Computed values

## YOBr (yttrium oxybromide) [P4/nmm]
vdW-DF2 results
average electron effective mass: 0.52 mₑ

## C6Br4O6Ru2 [C2/m], +1.2% [100]/[010] shear strain
GAM results
remark: doubtful
average electron effective mass: 3.87 mₑ

## K2Se5 (potassium pentaselenide) [C2/m], under an applied pressure of 2 GPa
LDA results
average electron effective mass: 0.32 mₑ

## CdK2SiSe4 [I-42m]
HSE06 results
average electron effective mass: 0.24 mₑ

## CaRhO6Br [P312]
HSE06 results
average electron effective mass: 1.31 mₑ

## ordered TlBr0.8I0.2 [C2/m], +3% isotropic strain within the (001) plane
PBEsol results
average electron effective mass: 0.31 mₑ

## C16H4Cl4N4 [P-1], +1% isotropic strain within the (001) plane
r²SCAN+rVV10 results
average electron effective mass: 2.57 mₑ

## C20H18 [C2], +1.2% isotropic strain within the (001) plane
rVV10 results
average electron effective mass: 3.38 mₑ

## C34H44 [P-1], under an applied pressure of 3 GPa
r²SCAN+D3(BJ) results
average electron effective mass: 2.26 mₑ

## AlBN2 [P-4m2], +3% isotropic strain within the (110) plane
WC results
average electron effective mass: 0.41 mₑ

## CuAgSb2S4 [Pmn21]
PBEsol results
average electron effective mass: 0.56 mₑ

## C16H6Cl2N4 [P21/c], at 2 GPa
LDA results
average electron effective mass: 1.55 mₑ

## CaSiF6 (calcium hexafluorosilicate) [R-3]
LDA results
average electron effective mass: 0.55 mₑ

## C6H16O14 [P-1], -1.5% biaxial strain in the (001) plane, other dimensions held
rVV10 results
average electron effective mass: 0.67 mₑ

## SnCaSr4S6 [C2/m]
LDA results
remark: doubtful
average electron effective mass: 0.43 mₑ

## C8H12S4 [P-1]
TASK results
remark: doubtful
average electron effective mass: 2.81 mₑ

## InGeTe3 [R-3]
r2SCAN results
average electron effective mass: 0.11 mₑ

## Ti2YLiO6 [R3], keeping the LiScTi2O6 lattice
PBEsol results
remark: doubtful
average electron effective mass: 2.36 mₑ

## carbon dioxide phase I, under an applied pressure of 6 GPa
rVV10 results
average electron effective mass: 0.86 mₑ

## Al2Bi2BaO7 [R32]
TPSS results
average electron effective mass: 0.86 mₑ

## CSe2 (carbon diselenide) [P42/mnm], under an applied pressure of 2 GPa
r²SCAN+D4 results
average electron effective mass: 0.72 mₑ

## La2CaO4 [Cmcm]
r2SCAN results
average electron effective mass: 0.96 mₑ

## C4H4N6S5 [P21/c]
MS-B86bl results
average electron effective mass: 3.71 mₑ

## Li4HF3 [Pm-3m], -0.75% strain applied along the [111] axis
PBEsol results
average electron effective mass: 1.25 mₑ